DFT results

Calculations on wurtzite Al0.67Sc0.33N with Be on 2.08% of the cation sites and O on 2.08% of the anion sites (stress-free, one quasi-random Al31Sc16BeN47O cell) with r2SCAN+rVV10 yield a mean Bader charge of Al of 2.49 e, a mean Bader charge of Sc of 1.89 e, a mean Bader charge of Be of 1.73 e, a mean Bader charge of N of -2.29 e and a mean Bader charge of O of -1.40 e.
Calculations on Si migration by the interstitial mechanism in cubic Y2O3 [Ia-3] (path: the lowest for long-range travel, charge +4) with GGA-PBEsol (remark: not checked against measurements) yield a lowest principal value of the saddle's elastic dipole less the ground state's orientation average (positive if it expands the crystal) of -12.0 eV, a middle principal value of the saddle's elastic dipole less the ground state's orientation average (positive if it expands the crystal) of -1.7 eV and a highest principal value of the saddle's elastic dipole less the ground state's orientation average (positive if it expands the crystal) of 1.1 eV.
Calculations on an O vacancy (charge -2; 4.4 Å into the amorphous Al2O3 from the interface; nearest its centre are Al at 1.5 Å, Al at 1.6 Å and Al at 1.7 Å) in a stack of amorphous Al₂O₃ on an amorphous SiO₂ substrate with PBEsol on HSE06 geometries (remark: atoms' shifts narrowly missed their lab check; one small model of the interface; includes a wider rearrangement of the stack) yield an initial-state O 1s binding-energy shift caused by the defect (one atom 2.9 Å from the defect's centre) of -0.25 eV, an initial-state Al 2p binding-energy shift caused by the defect (one atom 3.0 Å from the defect's centre) of -0.82 eV, an initial-state O 1s binding-energy shift caused by the defect (mean over 2 atoms 3.1 Å from the defect's centre, the 3rd highest in value of 3 sorts there) of -0.91 eV, an initial-state O 1s binding-energy shift caused by the defect (one atom 3.1 Å from the defect's centre, the 2nd highest in value of 3 sorts there) of -0.67 eV, an initial-state O 1s binding-energy shift caused by the defect (one atom 3.1 Å from the defect's centre, the highest in value of 3 sorts there) of 0.26 eV and an initial-state Al 2p binding-energy shift caused by the defect (one atom 3.3 Å from the defect's centre) of -1.32 eV.
With HSE, we obtain for the [11̄0] asymmetric tilt Σ3 (221̄)/(001) GB of Ge (diamond structure) (remark: not checked against measurements; may not be converged) a work of separation of 1.76 J/m².
With GGA-PBEsol, we obtain for cubic Al₂Y [Fd3̄m] (remark: not checked against measurements) a ballistic conductance per area (across the (001) plane) of 0.436 ×10¹⁵ S/m², a ballistic conductance per area (across the (110) plane) of 0.444 ×10¹⁵ S/m², a ballistic conductance per area (across the (111) plane) of 0.436 ×10¹⁵ S/m² and a ballistic conductance per area (mean over all planes) of 0.443 ×10¹⁵ S/m².
With r2SCAN+rVV10, we obtain for a freestanding (100)-oriented tetragonal Hf₀.₅Zr₀.₅O₂ (P42/nmc) thin film with a thickness of 8 cation layers (indices in the a, b, c = 3.6, 3.6, 5.2 Å setting, Hf/Zr alternating plane by plane, after adsorption of 5 H₂O per side per 37 Å² cell) (remark: not checked against measurements) an energy relative to the bulk monoclinic (P21/c) phase and free H2O at 0 K of -136.6 meV per cation and an energy of the crystal that it was cut from relative to the bulk monoclinic (P21/c) phase of 94.5 meV per cation.
With ωB97M-V/C-PCM//B3LYP-D4, we obtain for F⁻-induced Si–O bond scission in the SiO₂ model cluster Si(OH)₃-OSi(OH)₃ in water (no further explicit waters, etchant at 1 mol/L, associative path) (remark: this method missed its lab check; with so few waters the separated reactants lie too high, so the etchant seems too reactive) a Gibbs energy of the reactant complex relative to the separated reactants (25 °C) of -64.1 kJ/mol, a Gibbs energy of the first transition state relative to the separated reactants (Si-F forms, 25 °C) of -37.3 kJ/mol, a Gibbs energy of the intermediate relative to the separated reactants (adduct, 25 °C) of -60.0 kJ/mol, a Gibbs energy of the second transition state relative to the separated reactants (Si-O breaks, 25 °C) of -22.3 kJ/mol and a Gibbs energy of the product complex relative to the separated reactants (25 °C) of -30.9 kJ/mol.
Calculations on the gas-phase dissociative ionization e⁻ + SnMe(SiH3) → Sn(SiH3)⁺ + CH3 + 2 e⁻ with ωB97M-V//ωB97X-D3(BJ) (remark: not checked against measurements) yield a thermochemical threshold energy at 0 K of 9.39 eV.
Calculations on the gas-phase dissociative electron attachment e⁻ + HfMeF2 → HfF2 + CH3⁻ with PBE0-D3(BJ)//ωB97X-D3(BJ) (remark: not checked against measurements; the spin-orbit correction may lower a closed shell slightly too much) yield a thermochemical threshold energy at 0 K of 3.24 eV.
Calculations on MoCl5 adsorbed on hydroxylated monoclinic ZrO2(-111), with 4.5 bridging OH per nm² (1.33 nm² cell) with rev-vdW-DF2//r2SCAN+rVV10 (remark: not checked against measurements; includes a rearrangement of the surface) yield a molecular adsorption energy (negative if bound) of -2.80 eV.
With r2SCAN with a full core hole, we obtain for an O atom (neighbours Ga at 1.83 Å (which has 4 O), Zn at 1.98 Å (4 O), In at 2.16 Å (5 O), In at 2.57 Å (5 O); 3.87 Å from the defect) at an O vacancy (charge +2; the missing O was bonded to 3 In and 1 Zn; nearest metals Zn at 1.9 Å, In at 2.3 Å, In at 2.4 Å, In at 2.6 Å and In at 3.4 Å) in amorphous indium gallium zinc oxide with an atomic ratio of In:Ga:Zn = 3:1:2 (broadening = 1 eV, energy calibrated to expt. ZnO peak) (remark: such values missed their lab check; a learned potential made the glass; includes a lasting rearrangement of the glass) an onset of the O K-edge absorption (where the cross-section reaches 0.25 Mb) of 531.95 eV, a centroid of the O K-edge absorption (over 528 to 548 eV) of 538.47 eV, a peak energy of the O K-edge absorption (1st of 3 peaks) of 534.8 eV, a peak energy of the O K-edge absorption (2nd of 3 peaks) of 537.5 eV and a peak energy of the O K-edge absorption (3rd of 3 peaks) of 541.1 eV.
Calculations on W6 cluster on freestanding monolayer MoS₂ with one in 16 top S atoms missing (lowest-energy flat-lying configuration) with r2SCAN+rVV10 (remark: the flat form isn't level) yield a shortest W-W distance within the cluster of 2.32 Å, a shortest distance to a surface S atom of 2.40 Å, a net Bader charge on the cluster of 2.06 e, a net Hirshfeld spin moment on the cluster of 0.1 μB and an adhesion energy against the free cluster frozen in this shape (positive if bound) of 8.94 eV.
With r²SCAN, we obtain for missing oxygen atom in the amorphous In₂O₃ network (simulation cell of 180 atoms, sample ID 6, Fermi level at the conduction band bottom, energies vs. ½O₂) (remark: a learned potential made the glass; not checked against measurements; corrected for the glass's own relaxation) a formation energy at the most stable site (charge +2) of 1.22 eV.
Calculations on an In atom (neighbours O at 2.03, 2.12, 2.14, 2.16, 2.26 and 2.59 Å; nearest metal Ga at 3.24 Å; 2.59 Å from the defect) at interstitial H (charge +1; as a hydroxyl; nearest metals In at 2.5 Å, Ga at 2.5 Å, In at 2.6 Å, Ga at 3.0 Å and Ga at 3.0 Å) in amorphous indium gallium zinc oxide with an atomic ratio of In:Ga:Zn = 1:2:1 with r²SCAN (remark: not checked against measurements; a learned potential made the glass; includes a lasting rearrangement of the glass; without the cell's charged background, about 0.2 eV higher per unit of positive charge; with the core hole its sign may differ) yield an initial-state In 1s binding-energy shift (relative to its element's mean in the defect-free film) of 0.10 eV and an initial-state In 1s binding-energy shift (relative to the same atom without the defect) of 0.15 eV.
Calculations on the gas-phase dissociation C2F5CH2OH⁻ (in loosely held pieces) → CF3CF2CHOH + H⁻ (parent molecule: 2,2,3,3,3-pentafluoro-1-propanol) with ωB97M-V//ωB97X-D3(BJ) (remark: not checked against measurements) yield a dissociation energy at 0 K of 3.44 eV.
With rev-vdW-DF2, we obtain for Ru(hfac) adsorbed on Ru(0001) (hfac: hexafluoroacetylacetonate) a longest C-F bond length within the adsorbate of 1.39 Å.
With HSE, we obtain for the point defect Rh_C in 4H-silicon carbide (at the 2a Wyckoff position with 4 Si nearest neighbours, average distance 1.89 Å) a distance from the Rh atom to its nearest neighbour, Si (charge +1) of 2.19 Å, a displacement of the Rh atom from the lattice site (charge +1) of 0.37 Å, a distance from the Rh atom to its nearest neighbour, Si (charge 0) of 2.20 Å, a displacement of the Rh atom from the lattice site (charge 0) of 0.48 Å, a distance from the Rh atom to its nearest neighbour, Si (charge -1) of 2.21 Å and a displacement of the Rh atom from the lattice site (charge -1) of 0.57 Å.
Calculations on dissociation of adsorbed AlCl₃ into AlCl₂* and Cl* on Al-terminated θ-CuAl₂(001) with rev-vdW-DF2 (remark: this method puts whole depositions too far uphill) yield a reaction energy (each species adsorbed separately) of 0.07 eV.
With HSE06 on r2SCAN geometries, we obtain for an O atom (bonded to 3 Ga and 1 Zn at 1.81 to 2.21 Å) in a-InGaZnO₄ at a low density of 4.75 g/cm³ (undefected host, quenched structure no. 7) (remark: such values missed their lab check; a learned potential made the glass) a quadrupole coupling C_Q of ¹⁷O of -3.10 MHz.
With r2SCAN with semicore states, we obtain for an O atom (bonded to 3 Ga at 1.88 to 1.96 Å) in amorphous form of Ga₂O₃ (undefected host, quenched structure no. 2) (remark: such values missed their lab check; a learned potential made the glass) a quadrupole coupling C_Q of ¹⁷O of 5.60 MHz.
Calculations on the loss of fluorine from Al(N(CH₃)₂)2F* to form Al(N(CH₃)₂)2* and F* on aluminum-terminated Al₃Ta(110) with RPBE//rev-vdW-DF2 (remark: this method puts whole depositions too far uphill) yield a reaction energy (each species adsorbed separately) of 0.64 eV.
With ωB97X-V, we obtain for the gas-phase oxidative addition Ru(chd)(CO)2 + H2O → RuH(chd)(OH)(CO)2 (chd: 1,3-cyclohexadiene) (remark: a species has a lower, rearranged form) a O-H distance (broken bond, in the product) of 3.03 Å, a O-H Mayer bond order (broken bond, in the product) of 0.00, a Ru-O distance (new bond in the product) of 1.96 Å, a Ru-O Mayer bond order (new bond in the product) of 0.78, a Ru-H distance (new bond in the product) of 1.55 Å and a Ru-H Mayer bond order (new bond in the product) of 0.92.
With ωB97M-V//ωB97X-D3(BJ), we obtain for the gas-phase dissociative ionization e⁻ + SiMe2(NCO) → SiMe2⁺ + NCO + 2 e⁻ (remark: not checked against measurements) a thermochemical threshold energy at 0 K of 11.69 eV.
With LDA on r2SCAN+rVV10 geometries, we obtain for H⁺ bound to O at the 180° (010) domain wall in orthorhombic Pca2_1 HfO₂ (tetragonal order reversed and polar layers in registry across the DW (local Pbca structure), defect charge +1, site (0.25, 0.75, 0.25) of the nonpolar reference cell, O site coordination 3, 1 defect/53 Å² of DW, DW propagation by O displacement across the cation plane) (remark: not checked against measurements; uncorrected for its images' field, which can attract the wall) a barrier for the wall to step through the defect (easier direction) of 0.807 eV, a barrier for the wall to step through the defect (harder direction) of 0.842 eV, a highest overall climb for the wall to pass the defect (easier direction) of 0.936 eV and a highest overall climb for the wall to pass the defect (harder direction) of 0.947 eV.
Calculations on an isolated system of one neutral nitrogen atom and one neutral calcium atom (best candidate found for the electronic ground state) with scalar-relativistic r2SCAN yield an energy of the next electron configuration found above the lowest (0.7 Å apart) of 0.78 eV and an energy of the next electron configuration found above the lowest (1.8 Å apart) of 0.35 eV.
Calculations on an Al atom (in CH3AlCl; bonded to Cl and C, and to O and 2 Ir of the surface) of reacted AlMe2Cl (split into CH3AlCl (on Ir and O) and CH3 (on O)) on Ir(111)-(2×2)-O (θ = 1/4, fcc sites) (adsorbed at an areal density of 0.98/nm²) with r2SCAN+rVV10 (remark: other products may be lower) yield a bond length Al-Cl of 2.11 Å, a bond length Al-C of 2.17 Å, a bond length Al-O (to the surface) of 1.78 Å, a shortest bond length Al-Ir (to the surface) of 2.45 Å, a longest bond length Al-Ir (to the surface) of 2.62 Å and a height above the adsorbate-free surface's top heavy atom of 0.9 Å.
Calculations on an O vacancy holding two H (charge +1; as unbonded H and H on metal; the missing O was bonded to 3 Ga; nearest metals Ga at 1.7 Å, Ga at 2.1 Å, Ga at 2.5 Å, Ga at 3.0 Å and Ga at 3.4 Å) in amorphous Ga-Zn mixed oxide with a molar Ga-to-Zn ratio of 5:1 with r²SCAN (remark: not checked against measurements; a learned potential made the glass; this form is never the stable one in HSE06) yield a standard deviation of the whole ESR pattern from In, Ga and H hyperfine splittings of 23.2 mT, a standard deviation of the whole ESR pattern from In, Ga and H hyperfine splittings (without the nucleus that adds most) of 4.7 mT and a participation ratio of the spin (as a share of a cell of about 170 atoms) of 0.018.
Calculations on the point defect Gd_Ga in CuAu-ordered Ga₀.₅Al₀.₅As (ordered alloy, chemical potentials referenced to the elemental phases) with rev-vdW-DF2 with HSE06 band edges (remark: the guest's 4f shell is frozen; not checked against measurements) yield a formation energy with Fermi level in mid gap of -0.10 eV and a most stable charge with Fermi level in mid gap of 0.00 e.
Calculations on a neutral P atom on Si's site in clean Si(001)-2×1, with its top two layers of Ge (2.36 nm² cell) with rev-vdW-DF2//r2SCAN+rVV10 (remark: r2SCAN+rVV10 missed its lab check; may include the trapping of the dopant's carrier) yield a segregation energy from the ninth atomic layer to the third atomic layer (between the dimer rows) (negative if favourable) of -0.08 eV, a segregation energy from the ninth atomic layer to the third atomic layer (under a dimer row) (negative if favourable) of -0.47 eV, a segregation energy from the ninth atomic layer to the fourth atomic layer (between the dimer rows) (negative if favourable) of -0.10 eV, a segregation energy from the ninth atomic layer to the fourth atomic layer (under a dimer row) (negative if favourable) of -0.35 eV and a segregation energy from the ninth atomic layer to the sixth atomic layer (negative if favourable) of -0.09 eV.
With CCSD(T)//ωB97X-D3(BJ), we obtain for the gas-phase dissociative electron attachment e⁻ + AlMe2 → AlMe + CH3⁻ (remark: not checked against measurements) a thermochemical threshold energy at 0 K of 1.76 eV.
With r²SCAN, we obtain for Ca,Mo-codoped polar orthorhombic ZrO₂ (Pca2₁) with 3.12% Ca and 3.12% Mo on the cation sites (stress-free, one Zr₃₀CaMoO₆₄ SQS, most favourable unconstrained ferroelectric reversal path identified in a cell of 32 f.u.) (remark: not checked against measurements) a switching barrier of 15.2 meV per formula unit.
Calculations on MoO2Cl2 adsorbed on a full inhibitor layer of 1,3-dimethylimidazol-2-ylidene (bound by IMe → C5H7N2* + ½ H2; 2.6 per nm²) on bare Mo(110) surface (1.54 nm² surface unit cell) with r2SCAN+rVV10 (remark: not checked against measurements; the inhibitors move aside, over an unknown barrier) yield a molecular adsorption energy (negative if bound) of -1.79 eV.